MgCuGe (P4/nmm) | r2SCAN with the coupling to phonons | electronic specific heat coefficient γ calculated with r2SCAN: 2.58 mJ/(mol K²)
tetragonal Cs2AgGeBr4Cl2 (No. 139) | r2SCAN with the coupling to phonons | electronic specific heat coefficient γ calculated with r2SCAN: 8.02 mJ/(mol K²)